r2SCAN meta-GGA gives an O atom (bonded to 3 In at 2.08 to 2.22 Å) in a-InGaZnO<sub>4</sub> at a low density of 5.53 g/cm³ (quenched structure 5, no defects) (remark: such values missed their lab check; a learned potential made the glass) a quadrupole coupling C_Q of ¹⁷O of 2.18 MHz and a field-gradient asymmetry η of 0.39.